DFT results

compound  symmetry  system  method  mean density of states in a window of roughly ±0.4 eV centred on E_F [states/eV per atom]  strain energy [meV per atom]  ⟨σ_∥⟩ (tension positive) [GPa]
TaNbW2S4Se4  P-6m2  +1.6% biaxial strain in (0001), no Poisson relaxation  PBE+D3(BJ)  0.412  7.239  3.724